## MoSBr (F-43m)
DFT-r2SCAN results
density: 5.48 g/cm³
energy above competing phases: -24 meV/atom
cohesive energy: 4.21 eV/atom

## TaIrGe (F-43m)
r2SCAN+rVV10 results
density: 13.93 g/cm³
energy above competing phases: -156 meV/atom
cohesive energy: 7.35 eV/atom

## lanthanum platinum silicide (LaPtSi) (I41md)
DFT-r2SCAN results
density: 9.02 g/cm³
energy above competing phases: -62 meV/atom
cohesive energy: 6.00 eV/atom
states at Fermi level: 0.63 per eV per atom

## lithium thallium fluoride (LiTlF4) (I41/a)
r2SCAN+rVV10 results
density: 6.86 g/cm³
energy above competing phases: -27 meV/atom
cohesive energy: 3.72 eV/atom

## intermetallic CaMgAg2 (Fm-3m)
DFT-r2SCAN results
density: 5.37 g/cm³
energy above competing phases: 35 meV/atom
cohesive energy: 2.61 eV/atom
states at Fermi level: 0.46 per eV per atom

## KBaNiF7 (Cc), no spin
r2SCAN+U results
density: 4.15 g/cm³

## BaTe2O7 (I4/mmm), without spin polarization
r2SCAN+rVV10 results
density: 6.70 g/cm³
cohesive energy: 4.00 eV/atom
states at Fermi level: 0.526 per eV per atom

## D022 tantalum trialuminide (I4/mmm)
r2SCAN+rVV10 results
density: 6.99 g/cm³
cohesive energy: 5.25 eV/atom
states at Fermi level: 0.16 per eV per atom
experimental value: density 7.02 g/cm³ (given as specific gravity), cohesive energy 4.79 eV per atom (DO22, derived from heat of formation)

## palladium antimonide (Pd2Sb) (Cmc21)
DFT-r2SCAN results
density: 10.53 g/cm³
energy above competing phases: -2 meV/atom
cohesive energy: 4.03 eV/atom
states at Fermi level: 0.24 per eV per atom
experimental value: density 10.694 g/cm³ (naldrettite, calculated from X-ray cell)

## rock-salt strontium oxide (Fm-3m)
DFT-r2SCAN results
density: 5.01 g/cm³
energy above competing phases: -830 meV/atom
cohesive energy: 5.29 eV/atom
experimental value: density 5.1 g/cm³ (rock-salt), cohesive energy 5.2008 eV per atom (cubic, 0 K)

## Si(SO4)2 (P-4)
r2SCAN+D4 results
density: 2.56 g/cm³
energy above competing phases: 56 meV/atom

## intermetallic W2TcSn (Fm-3m)
r2SCAN+rVV10 results
density: 14.77 g/cm³
energy above competing phases: 632 meV/atom
cohesive energy: 6.11 eV/atom
states at Fermi level: 0.86 per eV per atom

## barium iron tin oxide (Ba2FeSnO6) (I4/mmm)
r2SCAN+U results
density: 6.78 g/cm³
energy above competing phases: 56 meV/atom
states at Fermi level: 0.05 per eV per atom

## cesium sulfide (Fm-3m)
r2SCAN+rVV10 results
density: 3.76 g/cm³
energy above competing phases: 15 meV/atom
cohesive energy: 2.81 eV/atom
experimental value: Cs2S (Pnma): density 4.19 g/cm³ (direct density measurement), cohesive energy 2.74 eV per atom (heats of formation)

## lithium cadmium chloride (Li2CdCl4) (R-3m)
r2SCAN+rVV10 results
density: 2.77 g/cm³
energy above competing phases: 85 meV/atom
cohesive energy: 3.14 eV/atom

## vanadium chromium boride (VCr2B4) (Immm)
DFT-r2SCAN results
density: 5.76 g/cm³
energy above competing phases: 3 meV/atom
cohesive energy: 5.78 eV/atom
states at Fermi level: 0.60 per eV per atom

## ScTiN2 (R-3m)
DFT-r2SCAN results
density: 4.87 g/cm³
energy above competing phases: -1 meV/atom
cohesive energy: 6.64 eV/atom

## tetrapalladium sulfide (Cmcm)
DFT-r2SCAN results
density: 9.07 g/cm³
energy above competing phases: 100 meV/atom
cohesive energy: 3.99 eV/atom
states at Fermi level: 0.91 per eV per atom
experimental value: Pd4S (P-421c): density 10.27 g/cm³ (single crystal, 298 K)

## sodium lithium molybdenum oxide (NaLiMoO4) (Cmcm)
DFT-r2SCAN results
density: 3.37 g/cm³
cohesive energy: 5.05 eV/atom

## Ba6Sb4O9 (P3m1)
DFT-r2SCAN results
density: 5.46 g/cm³
energy above competing phases: 88 meV/atom
cohesive energy: 4.72 eV/atom

## rosiaite-type strontium metaantimonate
DFT-r2SCAN results
density: 5.42 g/cm³
energy above competing phases: -104 meV/atom
cohesive energy: 4.74 eV/atom

## bismuth cobalt tungsten oxide (Bi3CoWO9) (P21)
r2SCAN+U results
density: 9.07 g/cm³
energy above competing phases: 50 meV/atom

## intermetallic CaAu12Pb3Bi2 (P3m1)
DFT-r2SCAN results
density: 14.75 g/cm³
cohesive energy: 3.29 eV/atom
states at Fermi level: 0.377 per eV per atom

## intermetallic ReIr (Pmma)
DFT-r2SCAN results
density: 21.98 g/cm³
cohesive energy: 7.65 eV/atom
states at Fermi level: 0.45 per eV per atom

## intermetallic YCu2 (Imma)
r2SCAN+rVV10 results
density: 6.88 g/cm³
energy above competing phases: -27 meV/atom
cohesive energy: 4.44 eV/atom
states at Fermi level: 0.62 per eV per atom

## A15 Mo3Ge
DFT-r2SCAN results
density: 9.96 g/cm³
energy above competing phases: -85 meV/atom
cohesive energy: 5.35 eV/atom
states at Fermi level: 0.46 per eV per atom
experimental value: density 9.7 g/cm³ (cubic)

## lanthanum thorium nitride (LaTh3N5) (R3m)
DFT-r2SCAN results
density: 9.40 g/cm³
cohesive energy: 6.77 eV/atom

## Ba2RhPt2 (Cmce)
DFT-r2SCAN results
density: 10.21 g/cm³
cohesive energy: 4.84 eV/atom
states at Fermi level: 0.596 per eV per atom

## Ni2Pu3B2N3 (I4/mmm)
DFT-r2SCAN results
density: 12.22 g/cm³
energy above competing phases: -4 meV/atom
cohesive energy: 5.72 eV/atom
states at Fermi level: 0.46 per eV per atom

## zirconium titanium telluride (ZrTi4Te4) (I4/m)
DFT-r2SCAN results
density: 6.55 g/cm³
energy above competing phases: 25 meV/atom
cohesive energy: 4.50 eV/atom
states at Fermi level: 0.72 per eV per atom

## Cu3PS4 (Pmn21)
r2SCAN+rVV10 results
density: 4.29 g/cm³
energy above competing phases: -70 meV/atom
cohesive energy: 3.91 eV/atom

## lanthanum indium germanide (La2InGe2) (P4/mbm)
r2SCAN+rVV10 results
density: 6.83 g/cm³
energy above competing phases: -43 meV/atom
cohesive energy: 4.73 eV/atom
states at Fermi level: 0.46 per eV per atom